Computed values

NH-decorated O vacancy near the interface of monoclinic HfO2(001) on an amorphous SiO2 layer, 6.2 Å into the a-SiO2 from interface 1; r2SCAN (remark: one site in one model; not checked against measurements); E_b (positive if bound) relative to an isolated NH radical at fixed charge 0: 5.89 eV; binding energy (positive if bound) relative to a free NH radical (Fermi level at mid-gap of monoclinic HfO2): 5.89 eV; binding energy (positive if bound) relative to a free NH radical (Fermi level at the CBM of monoclinic HfO2): 5.89 eV
Si2Cl6* → SiCl2SiCl3* + Cl* step on Si-terminated CoSi2(111) at a 1,4-diisopropyl-1,4-diazabutadiene (iPr-dad) precoverage of 0.7 nm⁻², 1.49 nm² cell, iPr-dad: 1,4-diisopropyl-1,4-diazabutadiene; rev-vdW-DF2; breaking Si-Cl bond distance at the TS: 2.16 Å; magnitude of the imaginary frequency at the transition state in the rigid-slab approximation: 88 cm⁻¹; q_ads(TS), net Bader charge: -0.45 e; ΔE_ZPE‡ for the forward reaction: -0.02 eV
zinc blende Al0.67Sc0.33N co-doped with 8.33% Ca and 8.33% Si on the cation sites, zero pressure, one Al24Sc16Si4Ca4N48 SQS; r2SCAN+rVV10; effective coordination number of Si: 3.9; average first-shell bond length of Si: 1.782 Å; effective coordination number of N: 3.5; average first-shell bond length of N: 1.940 Å
adlayer of HfCp on Si-terminated HfSi(210) (axes b < c < a), surface cell area 2.14 nm²; rev-vdW-DF2 (remark: lies above a mixture of thinner and denser layers in rev-vdW-DF2); work function at a coverage of 1.4 per nm²: 3.56 eV; q_Bader per adsorbate (average, 1.4 nm⁻²): 0.28 e; work function at a coverage of 1.9 per nm²: 3.71 eV; q_Bader per adsorbate (average, 1.9 nm⁻²): 0.35 e; work function at a coverage of 2.3 per nm²: 3.24 eV; q_Bader per adsorbate (average, 2.3 nm⁻²): 0.30 e
ML GaS atop polar ML CuGaP2Se6, √3×√3/1×1 supercell, twist angle 30°, polar layer strained to match, its polarization pointing away from GaS, which is on its Cu-free side; rev-vdW-DF2 (remark: not checked against measurements); E_VBM − E_vac (top side): -5.674 eV; CBM energy referenced to the top-surface vacuum level: -4.822 eV
TiSi2 (space group Cmcm, No. 63), K diffusing by the vacancy mechanism, on the Si site, paired with a V_Si, axes a < c < b; PBEsol on r2SCAN geometries (remark: not checked against measurements); vacancy–solute binding energy, positive for attraction: 1.67 eV
transition structure of aqueous Ge-Si bond scission by water in the Ge(SiH3)(OH)2-SiH3 cluster representing SiGe, 1 further explicit water, in pure water, direct path with no adduct; at this point: Ge-O forms, Ge-Si breaks and H transfer; B3LYP-D4/C-PCM; d(Ge–Si) for the bond to the leaving group: 3.353 Å; imaginary frequency (absolute value): 118 cm⁻¹; length of the forming Ge–O bond: 1.934 Å; angle between the incoming and leaving groups at the reaction center: 71 deg
amorphous indium gallium oxide with an atomic In:Ga ratio of 1:2, Ga atom (bonded to 4 O at 1.82 to 1.89 Å), quenched, defect-free, sample ID 5; r2SCAN with semicore states (remark: such values missed their lab check; a learned potential made the glass); ⁷¹Ga quadrupole coupling constant (C_Q): -17.0 MHz
the reactant complex of the gas-phase oxidative addition Rh(EtCp)(CO) + HI → RhH(EtCp)I(CO), singlet; r2SCAN-D4//ωB97X-D3(BJ) (remark: not checked against measurements); enthalpy relative to the separated reactants at 298 K: -102.9 kJ mol⁻¹
α-cristobalite SiO2(101) at a hydroxyl coverage of 4.9 nm⁻² (one OH per silanol Si), reaction O-W(NtBu)2(NMe2)* + H → O-W(NtBu)2* + HNMe2 (ligand's removal by a hydrogen atom; following O-H* + W(NtBu)2(NMe2)2 → O-W(NtBu)2(NMe2)* + HNMe2; the grafted W is bonded to one O of the surface), 1.63 nm² supercell; transition-state theory on rev-vdW-DF2//r2SCAN+rVV10 (remark: not checked against measurements; the products lie above the transition state; the surface has already gained unpaired spins); log_10 k(100 °C) for barrier crossing by the adsorbed reactant (k in s⁻¹): 7.3; log_10 k(200 °C) for barrier crossing by the adsorbed reactant (k in s⁻¹): 8.5; log_10 k(300 °C) for barrier crossing by the adsorbed reactant (k in s⁻¹): 9.3; log_10 k(400 °C) for barrier crossing by the adsorbed reactant (k in s⁻¹): 9.9
hydroxylated α-Al2O3(1-102), with 4.1 terminal OH and 4.1 bridging OH per nm², after adsorbing 3.3 HCl per nm², reaction HCl(g) → HCl(surface, split or whole), 1.22 nm² surface cell; RPBE//r2SCAN+rVV10 (remark: not checked against measurements; the starting surface has a lower form); avg. reaction energy, zero to current coverage: -1.24 eV; interval-averaged reaction energy (coverage from 1.6/nm² to the current coverage): -1.05 eV
oxidation of the Si–C bond in low-k OSG (modeled as a Si(OH)2F-CH3 cluster) by H2O2 in water, 3 more waters included explicitly, 1 mol dm⁻³ etchant, oxidation proceeds stepwise; ωB97M-V/SMD//B3LYP-D4 (remark: this method missed its lab check; probably too high, as this functional overestimates saddles with a long O-O bond); ΔG‡ at 25 °C (maximum rise in G from the reactants or any prior minimum): 158.8 kJ mol⁻¹; log10(k_Eyring/s⁻¹) per bond at 25 °C with 1 mol/L etchant: -15.0; log10 k_Eyring (second order, per bond, k in L mol⁻¹ s⁻¹, dilute limit, 25 °C): -15.0
monoclinic ZrO2 (space group P21/c), interstitial Ni, charge +2; r2SCAN; Ni–O distance to the 4 nearest O neighbors: 1.85 Å; force constant k of the Ni–O stretch (4 nearest O atoms): 11.6 eV/Å²; Ni–Zr distance to the 2 nearest Zr neighbors: 2.53 Å; force constant k of the Ni–Zr stretch (2 nearest Zr atoms): 6.2 eV/Å²
cubic BAs (space group F-43m, No. 216), substitutional Cd impurity at the B site; HSE06 (remark: a charge may not be stable; not checked against measurements); most positive stable charge state: 1 e
extra O atom at an interstitial site near the amorphous HfO2/amorphous Al2O3 interface, 5.1 Å from interface 2 in a-Al2O3, bonded to 2 O for q = +2 and to 3 Al for q = -2; TASK (remark: one site in one model; the glass itself may hold the carrier; includes a wider rearrangement of the stack; the defect moves or rebonds away from this site; not converged with the cell's size; the same calculation in HSE06 missed its lab check); (0/-2) charge transition level above the VBM of amorphous HfO2: 0.66 eV
gaseous GaH2(OH2), name: aquadihydridogallium; binary-encounter-Bethe (BEB) theory on G0W0 levels//ωB97X-D3(BJ) (remark: not checked against measurements); Maxwellian electron-impact ionization rate coefficient at T_e = 2 eV: 6.7e-16 m³/s; Maxwellian electron-impact ionization rate coefficient at T_e = 3 eV: 3.4e-15 m³/s; Maxwellian electron-impact ionization rate coefficient at T_e = 5 eV: 1.5e-14 m³/s; Maxwellian electron-impact ionization rate coefficient at T_e = 10 eV: 6e-14 m³/s
H_i defect in amorphous In-Sn oxide, cation ratio In:Sn = 5:1, charge state q = +1, hydroxyl with r(O–In) = 2.24, 2.28, 2.40 Å and r(H···O) = 1.87 Å to the next O; r2SCAN (remark: a learned potential made the glass; this method's wavenumbers just missed their lab check); harmonic vibrational frequency of the O-H stretch: 3349 cm⁻¹; O-H bond length: 0.984 Å; H Bader charge: 0.59 e
bulk Si (Fd-3m) containing Be_Si defects at a site fraction of 0.781% (3.9×10²⁰ cm⁻³), regularly spaced neutral dopants, constrained to the pristine r2SCAN cell, no SO coupling; r2SCAN (remark: not checked against measurements); hole Fermi energy (E_v − E_F) with the acceptors replaced by host atoms and their holes compensated by jellium: 0.256 eV
O vacancy holding one H in amorphous In-Al oxide (In:Al = 2:1), sample of 6 electron-trapping sites, Fermi energy at the conduction band edge; HSE06 (remark: a learned potential made the glass; not checked against measurements); proportion of sites with a stable charge of +1: 100 %
Mg_1 on Al(111); r2SCAN+rVV10; d_TS(ad–Al), shortest, lowest-barrier hop: 2.78 Å; vertical distance above the clean surface's outermost atom at the saddle of the minimum-barrier hop: 2.26 Å; magnitude of the adatom's Hirshfeld spin moment at the transition state of the lowest-barrier hop: 0.00 μ_B
homogeneous gas reaction SiCl(CH3)3 + SiHCl → CH3SiHClSiCl(CH3)CH3 (bond insertion); ωB97X-D3(BJ); product Si-C distance for the bond that was broken: 3.49 Å; BO_Mayer(Si–C) of the broken bond in the product: 0.00; Si-Si distance (new bond in the product): 2.32 Å; Si-Si Mayer bond order (new bond in the product): 0.91; r(Si–C) for the bond formed in the product: 1.86 Å; Mayer bond order (MBO) of the newly formed Si–C bond in the product: 1.14
cubic Sc2O3, vacancy–Zr defect pair (V_O–Zr_Sc), most stable geometry for each charge state; DD-r2SCAN (remark: the supercell may bias an open shell's anisotropy; not checked against measurements); P_min (q = 0), lowest principal value of the elastic dipole tensor P_ij (P > 0 for expansion): 0.6 eV; middle principal value of the elastic dipole tensor P_ij at q = 0 (positive = expands the crystal): 2.3 eV; elastic dipole tensor, max. principal value (q = 0, > 0 for expansion): 4.0 eV
NH-terminated TiN(111), with NH occupying all the next-layer N sites, band of the N-H stretch of NH bonded to three Ti (7 modes per cell) at the reacting site before the step N-H* + MoO2Cl2 → N-MoO2Cl* + HCl, cell area 0.9 nm²; rev-vdW-DF2 (remark: such values missed their lab check in r2SCAN+rVV10; an idealized termination); mean harmonic wavenumber weighted by IR intensity: 3376 cm⁻¹
sphalerite-type CdTe, H–Cl defect pair (H_i–Cl_Te), charge 0, Cs symmetry, local vibrational mode: the highest of 4, an asymmetric Cd-H-Cd stretch; HSE06 at r2SCAN's lattice (remark: rough, as the stretch pulls hard on its neighbours); harmonic vibrational frequency (64-site supercell, single k-point): 1403 cm⁻¹
a-Al2O3 on a-InGaZnO4, Al atom (bonded to 3 O at 1.75 to 1.77 Å and 1 N at 1.88 Å; bonded to the added N; 1.8 Å into the amorphous Al2O3 from the interface) at an O vacancy with 2 N in place of 2 O beside it (charge +3; spin moment 1 μB; 0.5 Å into the amorphous Al2O3 from the interface) in a stack; HSE06 (remark: one small model of the interface; includes a wider rearrangement of the stack; an unsure alignment; atoms move off their sites); aluminum partial atomic charge (IAO scheme, ground state): 1.31 e
Ru (space group P63/mmc), cleavage through a sheet of Cu on Ru sites in the (0001) plane, 7.9 Cu per nm² or 1 per 2 primitive cells of the plane, neutral cell, cut between atomic planes 2.13 Å apart; RPBE on rescaled r2SCAN geometries (remark: not checked against measurements; may be of another magnetic state); ideal work of separation to form two relaxed surfaces: 3.90 J/m²
reaction Rh(cyclo[CCHCHCHCH])* → Rh* + cyclo[CCHCHCHCH]* on Si-terminated MnP-type RhSi(011) (axes b < a < c) precovered with 15.2 Si per nm², surface cell area 1.58 nm²; optB88-vdW//rev-vdW-DF2 (remark: the same calculation in rev-vdW-DF2 missed its lab check on clean surfaces' barriers; the saddle has no imaginary mode on a rigid slab; the surface itself rearranges); reverse reaction barrier with respect to separately adsorbed products: 0.72 eV; ΔE_TS relative to the clean surface (gas-phase reference for both): -1.37 eV
NbSi2 (space group P6_222, No. 180), B diffusing interstitially, at the top of the highest barrier on the 3D diffusion pathway, 1 Si and 1 Nb neighboring B; r2SCAN; B Bader charge: -1.33 e; QTAIM atomic basin volume of B: 10.9 Å^3
IrAl (space group Pm-3m, No. 221), Ag diffusing by the vacancy mechanism, Al-site substitutional–vacancy pair, vacancy also on the Al site; RPBE on r2SCAN geometries (remark: not checked against measurements; activation energies built on it missed their lab check); 3D migration barrier: 2.33 eV; highest transition-state energy among the impurity hops, referenced to the ground-state impurity–vacancy complex: 2.33 eV
amorphous In-Zn oxide (In:Zn = 5:1), O atom (bonded to 1 In and 3 Zn; 3.11 Å from the defect) at an O vacancy (charge 0; the missing O was bonded to 2 In and 1 Zn; nearest metals In at 1.2 Å, In at 2.1 Å, Zn at 2.2 Å, Zn at 3.1 Å and In at 3.4 Å); r2SCAN (remark: such values missed their lab check; a learned potential made the glass); ¹⁷O QCC (C_Q): -3.48 MHz; quadrupole asymmetry parameter η: 0.55
diamond-cubic Ge (space group Fd-3m, No. 227), Co on a lattice site, at the measured lattice, charge -1, spin 1, about C3v symmetry, nucleus: Ge with 1 Co at 2.36 Å and 3 Ge at 2.43 to 2.47 Å, 2.36 Å from the atom with the most spin, mean of 3 alike; r2SCAN on HSE06 geometries (remark: sensitive to the k-mesh); spin-up minus spin-down electron count in the atom's Voronoi cell: 0.024 electrons
amorphous oxide with a metal composition of In:Ga:Zn = 1:3:2, O atom (bonded to 1 In, 1 Ga and 2 Zn at 1.89 to 2.26 Å), quenched, defect-free, sample ID 8; r2SCAN with semicore states (remark: such values missed their lab check; a learned potential made the glass); ¹⁷O QCC (C_Q): 3.31 MHz